First-principles data

HSE06 predicts that S substituting for N (site 2 of 2) in MgCN2 (Pnma) (1 in 16) has a lattice parameter a of 11.16 Å, a cell parameter along the b axis of 3.304 Å, a lattice constant c of 4.833 Å, a mean shortest interatomic distance from the doping site of 1.700 Å and a relative variation of the volume per atom of 4.934 %.
r²SCAN gives Al2AsSb (I-42d) a lattice parameter a of 5.930 Å and a lattice constant c of 11.82 Å.
r²SCAN gives rhombohedral Ti₈C₅ (No. 166) a lattice parameter a of 6.121 Å and a lattice constant c of 14.85 Å. In experiments on Ti8C5 (R-3m), a = 6.115, c = 14.9 Å (trigonal ordered).
HSE06 predicts that Ru substituting for Mg in MgC2 (P42/mnm) (1 in 16) has a lattice parameter a of 3.910 Å, a lattice constant c of 4.894 Å, a ⟨dNN⟩ (dopant site, 2-fold coordination) of 2.044 Å and a relative variation of the volume per atom of -1.992 %.
r²SCAN gives a zirconium substitutional on yttrium in tetragonal Pt₉Y₂Sb (No. 123) (1 in 4) a lattice parameter a of 4.066 Å, a lattice constant c of 12.21 Å, a ⟨dNN⟩ (dopant site, 12-fold coordination) of 2.851 Å and a relative variation of the volume per atom of -0.918 %.
r²SCAN gives tetragonal BiZn₃Pd₁₂ (No. 123) a lattice parameter a of 3.997 Å and a lattice constant c of 15.22 Å.
r²SCAN gives a rhenium substitutional on germanium in cubic CoMn₂Ge (No. 216) (1 in 8) (remark: doubtful) a lattice parameter a of 5.890 Å, a ⟨dNN⟩ (dopant site, 8-fold coordination) of 2.554 Å and a relative variation of the volume per atom of -2.892 %.
r²SCAN gives Hg substituting for Li in LiYW2O8 (P2/c) (1 in 4) a lattice parameter a of 5.053 Å, a cell parameter along the b axis of 5.884 Å, a lattice constant c of 11.02 Å, a ⟨dNN⟩ (dopant site, 4-fold coordination) of 2.379 Å and a relative variation of the volume per atom of 2.303 %.
r²SCAN gives a cobalt substitutional on silicon (next to 4 Si) in orthorhombic GeSi₂ (No. 53) (1 in 16) a lattice parameter a of 3.899 Å, a cell parameter along the b axis of 11.59 Å, a lattice constant c of 5.459 Å, a ⟨dNN⟩ (dopant site, 4-fold coordination) of 2.221 Å and a relative variation of the volume per atom of -1.738 %.
HSE06 gives a strontium substitutional on barium in tetragonal perovskite TiBaO₃ (25% Sr) a lattice parameter a of 3.936 Å, a lattice constant c of 4.079 Å, a ⟨dNN⟩ (dopant site, 12-fold coordination) of 2.804 Å and a relative variation of the volume per atom of -2.049 %.
r²SCAN predicts that Mn substituting for Co in CoPdNi2 (P4/mmm) (1 in 8) has a lattice parameter a of 2.591 Å, a lattice constant c of 7.071 Å, a ⟨dNN⟩ (dopant site, 12-fold coordination) of 2.527 Å and a relative variation of the volume per atom of 0.890 %.
r²SCAN predicts that monoclinic Ti₂WHfO₈ (No. 12) has a lattice parameter a of 9.394 Å, a cell parameter along the b axis of 6.113 Å and a lattice constant c of 4.685 Å.
PBEsol predicts that a (11-20) film of Pt2Al3 (about 8 Å thick) has a lattice parameter a of 5.194 Å, a cell parameter along the b axis of 7.290 Å, an avg. NN distance rNN of 2.504 Å and a thickness d from the bottommost to the topmost atom of 6.343 Å.
r²SCAN predicts that cubic SnAuAg (No. 216) has a lattice parameter a of 6.448 Å.
r²SCAN predicts that monoclinic BaSbAs (No. 11) has a lattice parameter a of 4.632 Å, a cell parameter along the b axis of 4.366 Å, a lattice constant c of 9.991 Å, a density ρ of 5.603 g/cm^3, an avg. NN distance rNN of 2.957 Å and a conventional-cell β of 101.6 deg.
r²SCAN predicts that tetragonal Al₄Ni₃Pt (No. 139) has a lattice parameter a of 4.111 Å and a lattice constant c of 23.61 Å.